Simulation summary

* α-cristobalite SiO$_{2}$(101) with 4.9 single Si-OH groups per nm², reaction O-Cu(dmap)* + H2 → O-CuH* + Hdmap (co-reactant's ligand exchange; following O-H* + Cu(dmap)2 → O-Cu(dmap)* + Hdmap; the grafted Cu is bonded to one O and one OH of the surface; dmap = 1-dimethylamino-2-propoxo), slab model with a 1.63 nm² lateral cell: transition-state theory on r2SCAN+rVV10 (remark: this method missed its lab check on barriers; the products lie above the transition state; the reference surface relaxed to a lower form) log10 of the rate of crossing the barrier in s⁻¹ (from the gas at 1 Torr, per free site, 100 °C) -11.5, log10 of the rate of crossing the barrier in s⁻¹ (from the gas at 1 Torr, per free site, 200 °C) -8.2, log10 of the rate of crossing the barrier in s⁻¹ (from the gas at 1 Torr, per free site, 300 °C) -6.0, log10 of the rate of crossing the barrier in s⁻¹ (from the gas at 1 Torr, per free site, 400 °C) -4.5